According to r²SCAN+rVV10, aminated monoclinic HfO2(001) (3.8 bridging NH2/nm², 3.8 bridging OH/nm²) after adsorption of 3.8 HCl/nm² (1.05 nm² surface cell) (remark: a rebuilt layer, which a real surface needn't reach; the starting surface has a lower form) has a mean net atomic charge (Bader) of added Cl with 2 Hf neighbors of -0.72 e and a mean Cl-Hf bond length for added Cl bonded to 2 Hf of 2.684 Å. At the r²SCAN+rVV10 level, Si(100)(2×1)-H (one H atop each dimer atom) with 3.4 Cl per nm² substituted for H (1.18 nm² surface cell) shows a mean net atomic charge (Bader) of added Cl with 1 Si neighbors of -0.77 e and a mean Cl-Si bond length for added Cl bonded to 1 Si of 2.070 Å. At the r²SCAN+rVV10 level, initially bare Cu(110), after adsorbing 22.3 F per nm² (0.72 nm² cell) (remark: a rebuilt layer, which a real surface needn't reach) shows a mean net atomic charge (Bader) of added F with 3 Cu neighbors of -0.72 e and a mean F-Cu bond length for added F bonded to 3 Cu of 2.067 Å. At the r²SCAN+rVV10 level, restructured clean β-Ga2O3(010) after a surface uptake of 2.9 HF nm⁻² (1.37 nm² surface cell) (remark: a rebuilt layer, which a real surface needn't reach) shows a mean net atomic charge (Bader) of added H with 1 O neighbors of 0.63 e and a mean H-O bond length for added H bonded to 1 O of 0.980 Å. According to r²SCAN+rVV10, (10-10)-oriented β-Si3N4 whose initially bare surface has lost 2 N and gained 3 O at each of 4.5 sites per nm² (1.32 nm² surface cell) (remark: a rebuilt layer, which a real surface needn't reach; the slab may be too thin) has a mean QTAIM charge of added oxygen bonded to 2 neighbouring Si, with at least one such neighbour more than 0.6 Å above it of -1.70 e and a mean bond length d_O–Si of an added O atom bound to 2 Si with at least one of them over 0.6 Å higher than itself of 1.619 Å. According to r²SCAN+rVV10, AlN(0001) with a mixed termination of 75% Al–NH2 and 25% Al–NH3, after Cl replaces 6.0 × 10¹⁴ NH2 per cm² (1.00 nm² surface cell) (remark: a rebuilt layer, which a real surface needn't reach; the polar slab has an unscreened field) has a mean net atomic charge (Bader) of added Cl with 1 Al neighbors of -0.83 e and a mean Cl-Al bond length for added Cl bonded to 1 Al of 2.164 Å. According to r²SCAN+rVV10, initially bare bixbyite In2O3(111), after adsorbing 1.7 HCl per nm² (1.78 nm² cell) has a mean net atomic charge (Bader) of added Cl with 2 In neighbors of -0.68 e and a mean Cl-In bond length for added Cl bonded to 2 In of 2.712 Å. At the r²SCAN+rVV10 level, Al(100) slab, initially bare, with H surface coverage of 3.1 atoms per square nanometre (1.27 nm² surface cell) shows a mean net atomic charge (Bader) of added H with 2 Al neighbors of -0.85 e and a mean H-Al bond length for added H bonded to 2 Al of 1.754 Å.